First-principles data

polar orthorhombic HfO2 (space group 29) with a cation-site Sn fraction of 3.12%, 0 GPa, Hf31SnO64 quasirandom supercell, single configuration
functional: r2SCAN+rVV10
direction-averaged clamped-strain static permittivity: 20.9
κ along the long axis a (static, fixed strain): 18.6
static dielectric constant along b at fixed strain: 22.6
ε_33^S (static, polar axis c): 21.5

monoclinic (P21/c) HfO2 where La and Al occupy 3.12% and 3.12% of the cation sites and compensating vacancies occupy 1.56% of the O sites, 0 GPa, Hf30LaAlO63 quasirandom supercell, single configuration
functional: PBEsol
direction-averaged clamped-strain static permittivity: 18.9
minimum principal value of the static relative permittivity tensor at fixed strain: 15.9
intermediate principal value of the clamped static dielectric tensor: 19.9
largest principal static dielectric constant at fixed strain: 20.9

ZrO2:Sr (Pca2₁, 6.25% cation-site substitution, 3.12% of O sites vacant for charge balance), (001) layer biaxially strained by 0%, one Zr30Sr2O62 quasirandom cell, no configurational averaging
functional: r2SCAN
remark: not checked against measurements
direction-averaged clamped-strain static permittivity: 26.6
static relative permittivity ε_r along the film normal at constant strain: 29.7
mean optical dielectric constant: 4.90
κ along the long axis a (static, fixed strain): 23.2
static dielectric constant along b at fixed strain: 26.7
ε_33^S (static, polar axis c): 29.7

perovskite-phase SrTiO3, (001) film clamped to the lattice of SrIrO3, space group Ima2, pseudocubic axes a ≤ b, single domain at 0 K and fixed strain
functional: r2SCAN+rVV10 with PBEsol's Born charges and ε∞
remark: this method missed its lab check; the cell is polar, so this may be a frozen ferroelectric's response; omits the quantum motion that keeps real SrTiO3 non-polar
average static dielectric constant: 172
static out-of-plane permittivity: 217
total (electronic + ionic) dielectric constant along a: 150
b-axis static dielectric constant: 150
c-axis static dielectric constant: 217

polar orthorhombic (Pca21) Hf0.5Zr0.5O2 with Sc on 6.25% of the cation sites and compensating vacancies on 1.56% of the O sites, (001) film at +3% biaxial strain, one quasi-random Hf15Zr15Sc2O63 cell
functional: r2SCAN
remark: not checked against measurements
direction-averaged clamped-strain static permittivity: 27.8
static relative permittivity ε_r along the film normal at constant strain: 29.1
mean optical dielectric constant: 4.79
κ along the long axis a (static, fixed strain): 21.5
static dielectric constant along b at fixed strain: 32.8
ε_33^S (static, polar axis c): 29.1

P21/c monoclinic phase of Hf0.5Zr0.5O2 with Ga dopants on 12.5% of cation sites and Nb co-dopants on 12.5%, 0 GPa, Hf12Zr12Ga4Nb4O64 quasirandom supercell, single configuration
functional: r2SCAN
direction-averaged clamped-strain static permittivity: 20.9
minimum principal value of the static relative permittivity tensor at fixed strain: 17.3
intermediate principal value of the clamped static dielectric tensor: 21.6
largest principal static dielectric constant at fixed strain: 23.8

perovskite SrTiO3, (110) film clamped to the lattice of SrNbO3, space group Cc, pseudocubic axes a ≤ b, single domain at 0 K and fixed strain
functional: LDA
remark: the same calculation in r2SCAN+rVV10 missed its lab check; the cell is polar, so this may be a frozen ferroelectric's response; its symmetry isn't settled; omits the quantum motion that keeps real SrTiO3 non-polar
average static dielectric constant: 105
static out-of-plane permittivity: 96.6
total (electronic + ionic) dielectric constant along a: 121
b-axis static dielectric constant: 121
c-axis static dielectric constant: 70.8

rutile cell of 8 TiO2 formula units with 1 Ti replaced with Mg and 1 O atom removed, pseudomorphic (101) film on RuO2, lowest-energy arrangement identified, space group P1, parent rutile axes, single-domain constant-strain response at 0 K
functional: LDA
remark: the same calculation in r2SCAN+rVV10 missed its lab check; for one orientation of the dopants; undoped rutile TiO2 comes out much too soft
average static dielectric constant: 63.2
static out-of-plane permittivity: 70.3
total (electronic + ionic) dielectric constant along a: 60.2
b-axis static dielectric constant: 54.0
c-axis static dielectric constant: 75.3